Calculated properties

Formula  Space group  Method  G_H [GPa]  Polycrystalline Young's modulus (Hill) [GPa]  Elastic stiffness constant C11 [GPa]  Elastic stiffness constant C12 [GPa]  Elastic stiffness constant C13 [GPa]  Elastic stiffness constant C33 [GPa]
vanadium tantalum niobium carbide VTa₃Nb₂C₆  P3m1  MACE-MPA-0 (machine-learned potential)  195.9  493.0  595.0  199.7  231.6  541.6